[HSE06] Ta3Bi7O18 (#1), cobalt-for-tantalum substitution, site 1a at 0.19 0.84 0.19: transition level above valence band (-2/-3) = 1.24 eV, transition level below conduction band (-2/-3) = 2.43 eV
[r2SCAN] MnRhAs (P-62m), (11-21) surface, ending in 2 As over 2 Mn: work function = 4.49 eV
[r²SCAN+rVV10] BaSe (Pm-3m), (111) surface, ending in half a plane of Se over Ba, from the bulk band edges: ionization energy = 4.48 eV; vs experiment: BaSe (cubic, Fm-3m): ionisation energy = 4.7 eV (298 K, photoelectric threshold)
[r²SCAN with HSE06 band edges] Ba2Sc2B4O11 (#15), zirconium-for-scandium substitution, site 4c at 0.25 0.25 0 (remark: further charges may be stable): transition level above valence band (+1/0) = 4.40 eV, transition level below conduction band (+1/0) = 0.92 eV
[r²SCAN+rVV10] HfTeS (P3m1): layer thickness between outermost nuclei = 3.16 Å, layer strain when freed = 0.0 %, layer spacing in the crystal = 6.37 Å, shortest contact between layers = 3.89 Å
[r²SCAN with HSE06 band edges] La2Si2O7 (#12), fluorine-for-oxygen substitution, site 4i at 0.36 0 0.71, in the growth that favours it most (remark: further charges may be stable): formation energy with Fermi level in mid gap = 0.42 eV
[r2SCAN] TeO2 (C2), (100) surface, ending in O over Te: outer atoms move out from slab middle (O) = -0.15 Å
[r²SCAN+rVV10 with HSE06 band edges] SbAs3Se6 (#11), tin-for-arsenic substitution, site 2e at 0.91 0.25 0.15, in the growth that favours it most: formation energy with Fermi level at valence band top (charge +1) = 0.66 eV, formation energy with Fermi level at valence band top (charge 0) = 0.58 eV, formation energy with Fermi level at valence band top (charge -1) = 0.70 eV
[r2SCAN] Ca2O2F2 (#12), (110)-oriented surface, F termination above Ca: surface energy = 0.92 J/m2
[r2SCAN] Sr5As3O12F apatite, (0001)-oriented surface, a half layer of Sr termination above 3 O: filled surface states above valence top = 0.15 eV, tensile surface stress averaged over directions = 0.3 N/m
[r2SCAN] Sn5Li2 (#127), (100)-oriented surface, a half layer of Sn termination above Sn and Li: outer atoms move out from slab middle (Sn) = -0.07 Å
[r2SCAN] Zn6IrCo (#25), (010)-oriented surface, CoZn termination above 2 Zn: work function = 4.74 eV
[r2SCAN] rutile RuO2, neutral missing ruthenium atom, Ru-rich: formation energy = 3.70 eV
[r2SCAN] bct In, single copper impurity atom (remark: it replaces In): heat of solution from its element = 0.77 eV, heat of solution at saturation = 1.01 eV, change of volume = -17.6 Å³ per solute atom
[r²SCAN+rVV10] UO2Br (Cmcm): layer electron affinity = 5.75 eV, layer thickness between outermost nuclei = 7.49 Å, layer strain when freed = 0.0 %, layer spacing in the crystal = 10.08 Å, shortest contact between layers = 3.86 Å
[HSE06] CdCu2GeSeS3 (#8), (010)-oriented surface, a half layer of CuS termination above CuS, from the bulk band edges: electron affinity = 4.72 eV